Simulation summary

rhombohedral Ba2ScBiO6 [R-3], (0001) plane strained biaxially by +2%, remaining dimensions unchanged / mBEEF / energy relative to the unstrained structure 10.01 meV per atom / average in-plane stress (tensile positive) 5.598 GPa
Cs2SeI4 [I4/mmm], -1.2% biaxial strain in the (001) plane / optB88-vdW / energy relative to the unstrained structure 0.899 meV per atom / average in-plane stress (tensile positive) -0.223 GPa
rhombohedral MgZnO2 [R3m], biaxial ε_∥ = -0.5%, (0001) plane / rigid-ion Morse (force field) / energy relative to the unstrained structure 0.426 meV per atom / average in-plane stress (tensile positive) -1.172 GPa
monoclinic HfSnO4 [C2/c], biaxial ε_∥ = -0.75%, (100) plane / r2SCAN+SOC / energy relative to the unstrained structure 1.735 meV per atom / average in-plane stress (tensile positive) -3.321 GPa